[r2SCAN+rVV10] MoTaSe₃Te (space group P3m1, No. 156) (remark: doubtful): density of states within about 0.4 eV of the Fermi energy = 0.406 states/eV per atom